DFT results

Q: What does GGA-PBE give for BK<sub>3</sub>P<sub>2</sub> (P4<sub>2</sub>/mnm)?
A: The magnetization M is 0.00 μB per atom.

Q: What does r²SCAN give for Gd3Fe2Co9Ni4 (P6/mmm)?
A: The magnetization M is 0.01 μB per atom.

Task: estimate the optB86b-vdW result for Bi<sub>4</sub>PbTe<sub>7</sub> (P-3m1).
Answer: magnetization M 0.00 μB per atom

Task: estimate the r²SCAN+D4 result for C3O3N3Cl3 (P-62m).
Answer: magnetization M 0.00 μB per atom

Q: What does r²SCAN+rVV10 give for KSbTe<sub>3</sub>Th<sub>2</sub> (Cc)?
A: The magnetization M is 0.00 μB per atom.

Q: What does r²SCAN give for As<sub>5</sub>Pt<sub>8</sub>Y<sub>7</sub> (P4/mmm)?
A: The magnetization M is 0.00 μB per atom.

Q: What does HSE06 give for elpasolite Cs<sub>2</sub>F<sub>6</sub>LuNa?
A: The magnetization M is 0.00 μB per atom.

Q: What does r²SCAN give for C<sub>3</sub>HfNZr<sub>3</sub> (R3m)?
A: The magnetization M is 0.00 μB per atom.

Q: What does GGA-PBE give for In<sub>3</sub>ScY<sub>2</sub> (P-3m1)?
A: The magnetization M is 0.00 μB per atom.

In the lab, SrRuO3 (orthorhombic) shows a saturation moment per atom of 0.28 μB (low temperature).
Task: estimate the r²SCAN result for SRO (I4/mmm).
Answer: magnetization M 0.40 μB per atom

Q: What does r²SCAN give for Cu4Ga (I4/m)?
A: The magnetization M is 0.00 μB per atom.

Task: estimate the r²SCAN result for dicalcium manganate (Cmce).
Answer: magnetization M 0.00 μB per atom